formula	symmetry	theory	remark	result
PbSnMgS3	I4mm	PBE	doubtful: it includes the strain energy of another functional's geometry	ΔHf -0.73 eV atom⁻¹
ordered Sc0.5In0.5N	P4/mmm	SevenNet-0 (machine-learned potential)	-	atomic volume 12.3 Å3/atom